Simulation summary

## η-Hf<sub>3</sub>N<sub>2</sub> (space group R-3m, #166)
r2SCAN+rVV10 results
work of adhesion to sapphire(0001) by r2SCAN+rVV10: 1.53 J/m²
energy of the interface with sapphire(0001) by r2SCAN+rVV10: 2.67 J/m²
wetting ratio with sapphire(0001) by r2SCAN+rVV10: 0.37

## YNi<sub>4</sub>P<sub>3</sub> (space group P4/mmm, #123)
r2SCAN+rVV10 results
work of adhesion to sapphire(0001) by r2SCAN+rVV10: 1.90 J/m²

## BaMg5Tl2 (space group Immm), partner: sapphire(0001), face: (0 1 1)
r2SCAN+rVV10 results
work of adhesion to sapphire(0001) by r2SCAN+rVV10: 1.28 J/m²
wetting ratio with sapphire(0001) by r2SCAN+rVV10: 0.75

## SrPd2P2 (space group I4/mmm)
r2SCAN+rVV10 results
work of adhesion to sapphire(0001) by r2SCAN+rVV10: 1.31 J/m²
energy of the interface with sapphire(0001) by r2SCAN+rVV10: 1.78 J/m²
wetting ratio with sapphire(0001) by r2SCAN+rVV10: 0.68